Simulation summary

[r2SCAN+rVV10] K2Cd6Te7 (space group P42nm): bulk elastic modulus = 24 GPa
[r2SCAN+rVV10] GaAl(H₂S)BrCl₅·H₂O (space group P1): bulk elastic modulus = 9 GPa